{"formula": "siloxane-bridged bare quartz SiO₂(0001) (α phase)", "case": "one impact of a neutral 50 eV Ar atom, incident along the normal, aimed at a point 0.1 Å from the highest Si atom, on a line that passes 1.57 Å from O at the top and 1.51 Å from O 0.1 Å below the top, slab at 0 K, depths below the host's highest atom, negative above it", "xc": "r²SCAN molecular dynamics", "remark": "one trajectory, not a mean", "E_kin of the projectile at 0.8 fs [eV]": 50.02, "E_kin of the projectile at 5 fs [eV]": 49.85, "E_kin of the projectile at 9.2 fs [eV]": 48.37, "E_kin of the projectile at 13.6 fs [eV]": 40.76, "E_kin of the projectile at 18.9 fs [eV]": 9.52, "E_kin of the projectile at 20.1 fs [eV]": 4.12}
{"formula": "a-InGaZnO (In:Ga:Zn = 1:3:2)", "case": "Ga atom (bonded to 4 O; 2.61 Å from the defect) at interstitial H (charge -1; as H on metal; nearest metals Ga at 1.8 Å, In at 2.1 Å, Ga at 2.5 Å, Zn at 2.6 Å and Ga at 2.6 Å)", "xc": "HSE06 on r²SCAN geometries", "remark": "such values missed their lab check; a learned potential made the glass; usually not the lowest form at this charge; the sign means little, as η is near 1", "⁷¹Ga quadrupole coupling constant (C_Q) [MHz]": 13.1}
{"formula": "β-ZrF4(100) with one added ZrF4 unit", "case": "reaction Zr(N2H4)* + N2H4(g) → Zr(N2H4)2* at the added Zr atom (originally bonded to 6 F), 1.54 nm² cell", "xc": "ωB97M-V//r²SCAN+rVV10", "remark": "not checked against measurements; a state may be metastable", "reaction energy of ligand uptake [eV]": -1.42}
{"formula": "SiCl4 adsorbed on Ni-terminated δ-Ni2Si(100) (axes b < a < c) precovered with 22.9 Ni per nm²", "case": "slab area 1.05 × 10⁻¹⁴ cm² per cell", "xc": "RPBE//rev-vdW-DF2", "remark": "the same calculation in rev-vdW-DF2 missed its lab check on clean surfaces", "adsorbate binding energy (negative = attractive) [eV]": 0.14, "change in adsorbate binding energy from the clean surface (positive = weakened, negative = strengthened) [eV]": 0.05}
{"formula": "isolated Al adatom on Ti(0001) under 1.5% biaxial tensile strain", "xc": "transition-state theory on PBEsol", "remark": "not checked against measurements; only a scale, as the barrier is under 3 kT", "single-path hopping rate in the most favorable direction at 25 °C [s⁻¹]": 3e+11, "single-path hopping rate in the most favorable direction at 100 °C [s⁻¹]": 5.2e+11, "single-path hopping rate in the most favorable direction at 250 °C [s⁻¹]": 9.6e+11, "single-path hopping rate in the most favorable direction at 400 °C [s⁻¹]": 1.4e+12}
{"formula": "amorphous Si4O5N2", "case": "reaction Si-O + HCl → Si-Cl + H-O of one molecule with one Si-O bond, at one 1.64 Å bond picked as typical, with the attacked Si bonded to 3 O and 1 N, and the leaving O to 2 Si at an angle of 117° to the bond", "xc": "r²SCAN on r²SCAN+rVV10 geometries", "remark": "barely checked against measurements; a learned potential made the glass; probably about 0.2 eV too low, to judge by coupled cluster on molecules", "ETS (vs. free gas + empty glass) [eV]": 2.11, "ΔE‡ relative to the molecule's lowest minimum beside the bond [eV]": 0.93}
{"formula": "magnesium monoxide (MgO)", "case": "substitutional fluorine impurity at the oxygen site next to the magnesium vacancy, charge +1, spin 1, about Cs symmetry, nucleus: O with 6 Mg at 2.08 to 2.14 Å, 5.11 Å from the atom with the most spin, mean of 2 alike", "xc": "DD-PBE0 on HSE06 geometries", "remark": "HSE06, which gave the structure, may spread the hole too far", "Fermi contact hyperfine coupling a_iso of ¹⁷O [MHz]": -1.29, "anisotropic ¹⁷O hyperfine coupling constant b (A∥ = a + 2b) [MHz]": -2.33, "e²qQ/h for ¹⁷O [MHz]": -0.69, "spin-up minus spin-down electron count in the atom's Voronoi cell [electrons]": 0.025}
{"formula": "non-crystalline In-Zn oxide of metal composition In:Zn = 1:2", "case": "O atom (bonded to 1 In and 3 Zn; 3.15 Å from the defect) at an O vacancy holding two H (charge +2; as one H on metal and a hydroxyl; the missing O was bonded to 2 In and 1 Zn; nearest metals Zn at 1.9 Å, In at 2.0 Å, In at 2.0 Å, In at 3.2 Å and Zn at 3.9 Å)", "xc": "HSE06 on r²SCAN geometries", "remark": "such values missed their lab check; a learned potential made the glass", "¹⁷O C_Q [MHz]": 3.38}
{"formula": "the reaction Al(CH3)3F* + PtF5* → Al(CH3)2F* + Pt(CH3)F5* on Pt(111)", "xc": "rev-vdW-DF2", "remark": "this method puts whole depositions too far uphill; a bond is so stretched that an adsorbate may be little more than its pieces", "ΔEr (each adsorbed species calculated separately) [eV]": -0.73}
{"formula": "amorphous In-Zn oxide (In:Zn = 2:1)", "case": "O atom (bonded to 2 In and 2 Zn; 2.84 Å from the defect) at interstitial H (charge -1; as H on metal; nearest metals In at 1.9 Å, In at 2.0 Å, In at 2.2 Å, In at 3.0 Å and Zn at 3.3 Å)", "xc": "HSE06 on r²SCAN geometries", "remark": "such values missed their lab check; a learned potential made the glass; usually not the lowest form at this charge; includes a lasting rearrangement of the glass", "¹⁷O C_Q [MHz]": 1.90}
{"formula": "diplatinum silicide (Pt₂Si)", "sg": "I4/mmm", "case": "unsupported 0.33-nm-thick nanosheet with (101) faces, made, atomic layers: 3, termination: Pt on Si (both surfaces), as-cut outer layer spacing: 0.82 Å", "xc": "PBEsol on rescaled r²SCAN geometries", "remark": "not checked against measurements", "E − E_bulk per atom at 0 K [eV atom⁻¹]": 0.997, "energy relative to bulk, normalised to the nominal surface area (T = 0 K) [J/m^2]": 1.71}
{"formula": "parallel bilayer of GaSe-type AlSe on SnS2 with its upper layer shifted 5/6 of the cell's long diagonal from AbC CaaC stacking", "case": "stacking letters from the bottom up, uppercase anions and lowercase cations, common strained lattice, AbC AbbA at a shift of 1/3", "xc": "r²SCAN+rVV10", "remark": "not checked against measurements", "energy relative to AbC AbbA stacking [meV per unit cell]": 41.94, "vertical separation between the closest atomic planes of neighboring layers [Å]": 3.590, "Δφ (electrostatic potential in vacuum, above minus below) [mV]": 37.5}
{"formula": "(0001) surface of LaF₃", "case": "ligand transfer F* + Al(CH3)3 → CH3* + AlF(CH3)2, which hands CH3 to a top La atom (originally bonded to 9 F; already with 2 CH3 in place of as many F), periodic surface cell, 1.33 nm² in area", "xc": "ωB97M-V//r²SCAN+rVV10", "remark": "not checked against measurements; the ligand ends on another atom", "reaction energy from the separated reactants to the separated products [eV]": 0.83, "desorption energy of the gaseous reaction product [eV]": 1.12}
{"formula": "wurtzite GaN", "sg": "P63mc", "case": "Si on Ga's site next to interstitial F, charge 0, Cs symmetry, local vibrational mode: the highest of 10 found about its light atoms", "xc": "r2SCAN meta-GGA", "remark": "further local modes may be missing", "harmonic wavenumber shift Δν for ¹⁵N-for-¹⁴N substitution at one nitrogen atom 1.84 Å from the defect's silicon [cm^-1]": -22.9}
{"formula": "a-InGaZnO (In:Ga:Zn = 2:1:3)", "case": "In atom (bonded to 5 O at 2.06 to 2.37 Å), quenched structure 3, no defects", "xc": "r²SCAN with semicore states", "remark": "such values missed their lab check, which had only other elements; a learned potential made the glass", "¹¹⁵In NMR quadrupolar coupling parameter C_Q [MHz]": 216}
{"formula": "the reaction Ru(chd)(CO)* → Ru(CO)* + chd* on Ru(10-15)", "case": "chd: 1,3-cyclohexadiene", "xc": "harmonic transition-state theory on optB88-vdW//rev-vdW-DF2", "remark": "the same calculation in rev-vdW-DF2 missed its lab check on barriers; an adsorbate's ring lies on the surface, and has nearly left its metal", "log10 kf(200 °C) in s⁻¹": 6.8, "log10 kf(300 °C) in s⁻¹": 8.0, "log10 kf(400 °C) in s⁻¹": 8.9}
{"formula": "SiH₂I₂* on NbSi₂(101̄2) (Si-terminated) with 16.3 F per nm² pre-adsorbed", "case": "slab area 1.53 × 10⁻¹⁴ cm² per cell", "xc": "rev-vdW-DF2", "remark": "this method missed its lab check on clean surfaces; the surface itself rearranges; it may split as it lands; an adsorbate has partly split; an adsorbed state may be short-lived; the layer has a lower arrangement that the search missed; may include a further rebuilding of the surface; it binds differently on the clean surface", "change in adsorbate binding energy from the clean surface (positive = weakened, negative = strengthened) [eV]": 1.17}
{"formula": "non-crystalline In-Ga oxide of metal composition In:Ga = 1:5", "case": "Ga atom (bonded to 5 O at 1.85 to 2.09 Å), quenched structure 3, no defects", "xc": "LAK on r²SCAN geometries", "remark": "such values missed their lab check; a learned potential made the glass", "⁷¹Ga quadrupole coupling constant (C_Q) [MHz]": 14.8}
{"formula": "reaction Mo((CH3)3CN)2(N(CH3)2)2(g) + Si2H6(g) → MoSi2(s) + (CH3)3CNH2(g) + CH3C(CH2)CH3(g) + 2 CH3NCH2(g) + 7/2 H2(g) + 1/2 N2(g)", "xc": "RPBE//rev-vdW-DF2", "remark": "this method missed its lab check, putting depositions too far uphill", "ΔE_elec of reaction [eV]": -0.06, "reaction free energy ΔG(T = 200 °C, pi = 1 bar for each gas) [eV]": -4.28, "reaction free energy ΔG(T = 300 °C, pi = 1 bar for each gas) [eV]": -5.06, "reaction free energy ΔG(T = 400 °C, pi = 1 bar for each gas) [eV]": -5.84}
{"formula": "non-crystalline Ga-Zn oxide of metal composition Ga:Zn = 5:1", "case": "O atom (bonded to 3 Ga at 1.85 to 1.91 Å) (the higher in coupling of 2 such), quenched structure 5, no defects", "xc": "r²SCAN with semicore states", "remark": "such values missed their lab check; a learned potential made the glass", "¹⁷O C_Q [MHz]": 6.33}
{"formula": "scission of the Si-N bond of SiF₃-NHSiH₃ (a Si3N4 model cluster) by OH⁻ in aqueous solution", "case": "associative attack at 1 molar etchant, with 6 more water molecules included explicitly", "xc": "r²SCAN-D4/SMD//B3LYP-D4", "remark": "this method missed its lab check; the change with temperature is unreliable; ωB97M-V's Si-N barriers are far below those from measured etch rates", "log10 of the Eyring rate constant per bond (s⁻¹) at 80 °C and 1 M etchant": 4.8}
{"formula": "cassiterite (tin(IV) oxide)", "case": "substitutional zinc impurity at the tin site, charge -1, spin 1/2, about Cs symmetry, nucleus: Sn with 6 O at 2.01 to 2.08 Å, 4.69 Å from the atom with the most spin", "xc": "HSE06 hybrid DFT", "remark": "the isotropic part lacks core polarization", "A(¹¹⁹Sn) principal value (smallest in magnitude) [MHz]": 15.6, "intermediate-magnitude principal value of the ¹¹⁹Sn hyperfine tensor [MHz]": 15.6, "largest-magnitude principal value of the ¹¹⁹Sn hyperfine tensor [MHz]": 16.7}
{"formula": "*CH₂NH₂ → *CH₂NH + *H on Ni₂Al₃(101̄1) (Al-terminated)", "xc": "rev-vdW-DF2", "remark": "not checked against measurements", "ΔEr (each adsorbed species calculated separately) [eV]": -0.34}
{"formula": "MIM capacitor of t-phase (P42/nmc) Hf₀.₅Zr₀.₅O₂ (100) with its N-terminated TiN(111) top and bottom electrodes shorted", "case": "8 cation planes thick, ordered alloy, clamped to the polar phase's lattice, pseudocubic indices, fourfold axis in the plane along the polar phase's long axis, rock-salt TiN strained to fit the film, abrupt single-domain model, at the wider of its two interfaces", "xc": "r²SCAN+rVV10", "remark": "not checked against measurements; the film didn't stay uniform, so its phase and any polarization are only the starting ones; an electrode reconstructed; the film reconstructed here", "d_int (last cation plane of the film to first plane of the electrode) [Å]": 3.24, "rumpling of the electrode's first atomic plane [Å]": 0.31, "σ_Bader (electrode half next to the interface) [e/nm²]": 0.16, "average net Bader charge of the outermost O in the film [e]": -1.28, "signed distance from the film's outermost cation plane to its outermost oxygen atom (outward positive) [Å]": 0.85}
{"formula": "fluorinated monoclinic HfO2(-111), with 18.3 F per nm²", "case": "one impact of a neutral 25 eV Br atom, incident along the normal, on a line that passes 1.14 Å from F 1.0 Å above the top and 1.30 Å from Hf 0.5 Å below the top, slab at 0 K", "xc": "r²SCAN molecular dynamics", "remark": "not checked against measurements; one trajectory, not a mean", "kinetic energy of the scattered Br [eV]": 1.57, "reflected Br energy as a percentage of its incident energy [%]": 6.3, "polar emission angle of reflected bromine, measured from the target normal [degrees]": 8, "deflection angle of the reflected Br from its incoming direction [degrees]": 172}
{"formula": "β-ZrF₄(100) with one extra ZrF₄ unit", "case": "reaction Zr(CO)2* + 4 F* → ZrF4(CO)2(g) at the added Zr atom (originally bonded to 6 F), periodic surface cell, 1.54 nm² in area", "xc": "HSE06-D3(BJ)//r²SCAN+rVV10", "remark": "not checked against measurements", "ΔE_des of the etch product [eV]": 1.89}
{"formula": "second intermediate in the aqueous cleavage of the Si-N bond of Si(NH2)2-NH in the ring Si(NH2)2NH(SiH2NH) (a cluster model of silicon nitride) by water (helped by H3PO4)", "case": "3 further explicit waters, etchant at 1 mol/L, associative path; at this point: adduct", "xc": "ωB97M-V/SMD//B3LYP-D4", "Si-N Wiberg bond order (bond to the leaving group)": 0.59, "q_IAO(leaving N) [e]": -1.17}
{"formula": "reaction Si3H8* → SiH3SiH2* + SiH3* on Si-terminated IrSi(011) (axes b < a < c) precovered with 4.4 PF3 per nm²", "case": "slab area 1.57 × 10⁻¹⁴ cm² per cell", "xc": "r²SCAN+rVV10//rev-vdW-DF2", "remark": "not checked against measurements; the surface itself rearranges; a bond is so stretched that an adsorbate may be little more than its pieces; an adsorbed state may be short-lived", "ΔEr (each adsorbed species calculated separately) [eV]": -1.45}
{"formula": "a-InGaZnO (In:Ga:Zn = 1:1:2)", "case": "O atom (bonded to 2 In, 1 Ga and 1 Zn at 1.88 to 2.22 Å), quenched structure 7, no defects", "xc": "r²SCAN with semicore states", "remark": "such values missed their lab check; a learned potential made the glass", "¹⁷O C_Q [MHz]": -2.06}
{"formula": "C on O's site with added H near the interface of amorphous SiO2 on β-Ga2O3(-201)", "case": "β-Ga₂O₃, 3.2 Å from interface 1", "xc": "TASK", "remark": "one site in one model; a metastable level in HSE06; includes a wider rearrangement of the stack; the same calculation in HSE06 missed its lab check", "ε(+4/+3) above the β-Ga₂O₃ valence band maximum [eV]": 0.61, "ε(+3/+2) above the β-Ga₂O₃ valence band maximum [eV]": 2.70}
{"formula": "reaction SiHCl3* → SiHCl2* + Cl* on Si-terminated PtSi(011) (axes b < a < c) precovered with 6.3 Cl per nm²", "case": "slab area 1.58 × 10⁻¹⁴ cm² per cell", "xc": "r²SCAN+rVV10//rev-vdW-DF2", "remark": "the same calculation in rev-vdW-DF2 missed its lab check on clean surfaces' barriers; the barrier may be too high, as the path starts above the reactants' lowest state; the surface itself rearranges", "reaction barrier measured from the adsorbed reactant [eV]": 2.47, "ETS relative to the gas-phase reactant [eV]": 2.13}
{"formula": "rocksalt titanium(IV) carbide", "case": "substitutional lithium impurity at the titanium site", "xc": "GGA-PBEsol", "remark": "not checked against measurements", "defect relaxation volume [Å³]": 0.6, "rate of change of formation energy with (001) in-plane biaxial tensile strain [meV/%]": -15, "formation energy change per unit tensile strain under [100] uniaxial stress [meV/%]": -6}